DFT results

With DFT (r2SCAN), we obtain for Al impurity at the Σ7 (321)[-111] symmetric tilt grain boundary of face-centered cubic Ir (lowest-energy site, one solute atom per 0.83 nm²) a d_min(Al-Ir) at the Al solute of 2.50 Å, a net atomic charge of the Al solute (Bader) of 2.22 e and a Voronoi volume of the Al solute of 15.7 Å³.